compound  case  method  remark  lattice thermal conductivity (LTC) with 1 × 10^17 defects/cm^3 at T = 300 K [W/(m K)]  κ<sub>L</sub> at 300 K with 1 × 10¹⁸ defects/cm³ [W/(m K)]  lattice thermal conductivity κ<sub>l</sub> (300 K, 1e19 defects/cm³) [W/(m K)]  300 K lattice thermal conductivity at a defect density of 1E20 cm-3 [W/(m K)]
4H-silicon carbide  substitutional Sc on the C site, 4H polytype, hexagonal (h) C site, charge +3, 2 unpaired electrons, Sc relaxed off the site, like an interstitial beside a vacancy, no free-carrier scattering, averaged over directions  HSE06 (partly with r²SCAN force constants) + T-matrix and Boltzmann transport  the same calculation in r2SCAN missed its lab check on dopants that give free carriers; the defect's scattering is probably a little low; leaves out scattering by the defect's spin or reorientation; from a small supercell, whose images affect the defect strongly  467  434  312  149